Crystal, Symmetry, Method, Result
NiMnSbO6, P-31c, r2SCAN+U, local magnetic moment on Ni 1.79 μB; local magnetic moment on Mn -2.55 μB; local magnetic moment on O 0.18 μB
ReOBr4, I4/m, r2SCAN+rVV10, local magnetic moment on Re 0.38 μB; local magnetic moment on Br 0.04 μB
V2PaYO8, I-4m2, r²SCAN, local magnetic moment on Pa 0.19 μB
C10H32CuN2O14P4, P-1, r2SCAN+rVV10, local magnetic moment on Cu 0.74 μB